DFT results

Task: estimate the DFT-HSE06 result for Lu2O2(O2) in C2/m.
Answer: calculated bandgap energy 5.93 eV

Q: What does r²SCAN+rVV10 give for Ca2PBr in R-3m?
A: The calculated bandgap energy is 1.81 eV.